Computed values

A W atom occupying a Hf lattice site (W_Hf) (next to 6 C) in trigonal HfZrCN (space group P3m1, no. 156) (substitution level 1/8) was studied in PET-OMAD-S (machine-learned potential), where its substitution energy equals 0.95 eV.
Within DFT-LDA, a C atom occupying a N lattice site (C_N) (next to 2 Si and 2 Sn) in rhombohedral Sn3GeSi2N8 (space group R3m, no. 160) (substitution level 1/16) (remark: doubtful: it includes the strain energy of another functional's geometry) is found to have a substitution energy of 3.57 eV.
Within mBEEF, a Ge atom occupying a B lattice site (Ge_B) (site 2 of 2) in orthorhombic Al2B3N5 (space group Imm2, no. 44) (substitution level 1/15) (remark: doubtful: it includes the strain energy of another functional's geometry) is found to have a substitution energy of 4.70 eV.
Within r²SCAN+rVV10, a Nb atom occupying a Sn lattice site (Nb_Sn) in rock-salt tin monoselenide (substitution level 1/16) is found to have a substitution energy of 0.71 eV.
A N atom occupying a P lattice site (N_P) (next to 4 In) in monoclinic In2Ga5P3Sb4 (space group Cm, no. 8) (substitution level 1/9) was studied in SevenNet-0 (machine-learned potential), where its substitution energy equals 1.51 eV.
Within r2SCAN meta-GGA, a Sn atom occupying a Si lattice site (Sn_Si) in cubic Mg2Si (magnesium silicide) (space group Fm-3m, no. 225) (substitution level 1/16) is found to have a substitution energy of 0.01 eV.
Within BEEF-vdW, B substituting for C (site 3 of 5) in Nb2Si3C5 (space group P3m1) (1 in 20) is found to have a substitution energy of 0.91 eV.
An Al atom occupying a Zn lattice site (Al_Zn) (site 3 of 3) in rhombohedral ScZn3InO6 (space group R3m, no. 160) (substitution level 1/9) was studied in DFT-LDA (remark: doubtful: it includes the strain energy of another functional's geometry), where its substitution energy equals -2.64 eV.